Computed values

Formula & Symmetry & System & Functional & Remark & Magnetic moment [μB per atom] \\
\hline
cubic Pt-Mn compound PtMn & #221 & - & r2SCAN meta-GGA & not the ground state & 2.3 \\
tetragonal Cr-Fe-Rh compound CrFe$_2$Rh & #139 & - & vdW-DF-cx+SOC & doubtful & 0.6 \\
tetragonal V-Fe compound VFe$_4$ & #139 & - & SCAN & doubtful & 1.6 \\
tetragonal MnO$_6$SeSr$_2$ & #87 & constrained to the Sr$_2$MnTeO$_6$ lattice & r2SCAN+rVV10 & - & 0.3 \\
tau-manganese aluminum & #123 & - & r2SCAN+rVV10 & - & 1.3 \\
tetragonal Co-Ni-Cu compound CoNiCu$_4$ & #123 & - & HSE06 hybrid DFT & - & 0.5 \\
rhombohedral Mn$_5$S$_2$Te$_3$ & #160 & constrained to the Zn$_5$S$_2$Te$_3$ lattice & HSE06 hybrid DFT & - & 2.5 \\
tetragonal Mn-Co-Ga compound MnCoGa & #107 & - & HSE06 hybrid DFT & - & 1.8 \\